DFT results

formula	case	theory	remark	result
suspended 5-cation-layer-thick membrane cut parallel to the (011) plane of polar orthorhombic HfO$_{2}$ (Pmn2_1)	Miller indices referred to a 3.4 × 5.1 × 3.8 Å cell, NH substituted for O, 2 per 43 Å² surface cell on each side	one-shot HSE06 on r2SCAN+rVV10 orbitals and geometries	not checked against measurements; it may have no barrier to the lower form; sensitive to the arrangement of H; only metastable; the k-mesh can miss a band edge	electron affinity (from the bulk band edge, polarization's positive face) 0.84 eV; electron affinity (from the bulk band edge, polarization's negative face) 3.01 eV
isolated slab with 6 metal-atom layers built from bulk ferroelectric Pca21 Hf$_{0.5}$Zr$_{0.5}$O$_{2}$ in the (100) orientation	polar axis along c, alternating Hf and Zr planes, 2 H$_{2}$O adsorbed per 26 Å² surface cell on each side	one-shot HSE06 on r2SCAN+rVV10 orbitals and geometries	not checked against measurements; sensitive to the arrangement of H; the k-mesh can miss a band edge	electron affinity (from the bulk band edge, polarization's negative face) 1.48 eV